DFT results

- NbTa3C2 (C2/m), (001) biaxial strain, ε = +3%: r²SCAN mean atomic volume 14.5 Å³ per atom